DFT results

Task: estimate the DFT (r2SCAN) result for Zn5Ga2 (space group I4/mmm).
Answer: atomic volume 15.2 Å³ per atom